First-principles data

Formula  Space group  Case  Functional  Remark  Result
La2Rh4FeAs3  P-4m2  -  MACE-MPA-0 (machine-learned potential)  -  E_form -0.9 eV/atom
LaSH  P-6m2, no. 187  at 12 gigapascals  PBEsol+D3(BJ)  -  conduction-band effective mass 0.33 mₑ
Co3BSbO7  Cm, no. 8  -  PBE+U  -  magnetic moment 0.0 Bohr magnetons per atom
Rh3PO7  R3m, no. 160  -  SevenNet-0 (machine-learned potential)  -  lowest optical-branch frequency at the BZ center (negative for an imaginary mode) -55.78 cm^-1
BaCuO2  Cmmm, no. 65  uniaxially strained by +1.6% along [010]  r2SCAN  -  volume 15 Å³ per atom
TaMoSi3C5  R3m  -  PBEsol  -  E_form 0.1 eV/atom
La5P4S  Immm, no. 71  -  r2SCAN  -  θD from elastic constants 332.0 K
CsLiCdF6  P-31c, no. 163  -  PET-MAD-S 1.6 (machine-learned potential)  -  E_form -2.1 eV/atom
C22H2F10O2Se3  P-1, no. 2  -  HISS  doubtful  conduction-band effective mass 5.02 mₑ
Mg3Pt2Sn4  C2/m, no. 12  -  r2SCAN  -  E_form -0.3 eV/atom
Ga8As3Sb5  R3m, no. 160  in the unit cell of In8As3Sb5  r2SCAN  -  D(E) averaged from about 0.4 eV below to about 0.4 eV above EF 0.088 states/eV per atom
CsSnBr3  P4/mbm, no. 127  in the unit cell of CsPbBr3  HSE06  -  median optical transition energy 5.202 eV
Al2ZnSnN4  Pm, no. 6  -  LDA  -  hole effective mass mh* harmonically averaged over directions 0.564 mₑ
La2YBiTe2  Imm2, no. 44  uniaxially strained by -1.2% along [001]  HSE06  -  calculated band-gap energy 0.0 eV
InAlPSb  Pmmm  on the lattice of InGaPSb  WC  -  calculated band-gap energy 0.0 eV
Hf4TeS  Pmma  -  r2SCAN  -  D(E) averaged from about 0.4 eV below to about 0.4 eV above EF 0.440 states/eV per atom; energy difference ΔE with respect to the P-6m2 arrangement having 0% dissimilar-atom pairs 46.43 meV/atom
C2H2N2O  Pnma, no. 62  at 2 gigapascals  HSE06+D3  -  calculated band-gap energy 5.3 eV
MgPb2Zn3Te6  P3m1, no. 156  -  SevenNet-l3i5 (machine-learned potential)  -  volume 35 Å³ per atom
orthorhombic AgAlO2  -  biaxial ε∥ = -1%, (001) plane  r2SCAN  -  strong-absorption onset (α = 10 μm⁻¹) 4.116 eV; optical reflectivity at a wavelength of 589 nm 11.49 %; refractive index at a wavelength of 589 nm 2.019; optical constant k at λ = 589 nm 0.101; refractive index at a wavelength of 193 nm 2.087; optical constant k at λ = 193 nm 0.555
Ge3Sb2Se2Te4  R3m, no. 160  -  HSE06  doubtful: it includes the strain energy of another functional's geometry  E_form -0.1 eV/atom
B2 NiTi  Pm-3m, no. 221  -  PBEsol  doubtful: two programs disagree under PBEsol  refractive index at a wavelength of 589 nm 3.006; optical constant k at λ = 193 nm 1.678
SrAg2GeS2Se2  P1, no. 1  biaxial ε∥ = -3%, (010) plane  r2SCAN  -  calculated minimum direct band gap 0.661 eV
FeMn2TiO6  R3, no. 146  -  PBEsol  doubtful: differences from other cells or methods may come from unequal k-meshes, smearings or other settings  elastic modulus C44 52.54 GPa
Sn3PtS7Te  R3m, no. 160  uniaxially strained by +3% along [0001]  HLE17  -  calculated band-gap energy 0.9 eV
TiFe2Cd  P4/mmm, no. 123  -  PBEsol  doubtful  magnetic moment 0.5 Bohr magnetons per atom
LaCuO2  P63/mmc  -  HSE06  -  calculated band-gap energy 3.9 eV
FeCo4Ga3  R-3m, no. 166  biaxial ε∥ = -3%, (0001) plane  r2SCAN  -  magnetic moment 0.7 Bohr magnetons per atom
AgAlSnS4  C2, no. 5  -  PBEsol  -  hole effective mass mh* harmonically averaged over directions 1.126 mₑ
Y3Co3In  Cmcm, no. 63  -  PBEsol  -  bulk modulus K 94 GPa
HfCr4Ga3  P4/mmm  -  r2SCAN  -  vt (polycrystal) 2.891 km s⁻¹; θD from elastic constants 386.6 K
YPd2Mg3  P6/mmm, no. 191  -  HSE06  -  volume 20 Å³ per atom
Fe3CuSi4  R3, no. 146  -  HSE06  doubtful  E_form 0.0 eV/atom